Simulation summary

compound	case	method	remark	average Born effective charge of Al [e]	average Born effective charge of Hf [e]	average Born effective charge of Mo [e]	average Born effective charge of O [e]
aluminum and molybdenum co-doped tetragonal-phase HfO2 (P42/nmc), at 12.5% and 6.25% of cation sites, respectively	stress-free, Hf26Al4Mo2O64 SQS supercell, one configuration	r2SCAN+rVV10	the tetragonal cell is distorted, and is tetragonal only on average	3.28	5.19	6.07	-2.50